Within G0W0@HSE06, MgV2O4 (I41/a) is found to have a spin-conserving E$_g$^dir (G0W0/HSE06) of 3.39 eV, a spin splitting of the conduction band edge (HSE06+G0W0) of 0.00 eV, a bandgap from single-shot GW on top of HSE06 of 3.25 eV and a VBM exchange splitting ΔE$_{ex}$ (G₀W₀/HSE06) of 0.00 eV.